Simulation summary

When gaseous WCl5(NEt2) (name: pentachloro(diethylamido)tungsten) is calculated with ωB97X-D3(BJ), the smallest tungsten–chlorine internuclear separation (central atom to ligand) is 2.299 Å, the maximum centre-to-ligand W–Cl distance is 2.324 Å, the internuclear separation R(W–N) is 1.914 Å, the minimum bond angle θ(Cl–W–Cl) is 89 deg, the maximum Cl-W-Cl angle is 178 deg and the min ∠Cl-W-N is 91 deg.